Calculated properties

We ran r2SCAN on Mo on the Ni site at the (011) twin boundary in MnP-type NiSi (areal solute density 1.51 atoms/nm²) (remark: not checked against measurements) and found that its energy of segregation from the same kind of site in bulk NiSi to the most stable site (negative if bound) is -0.17 eV.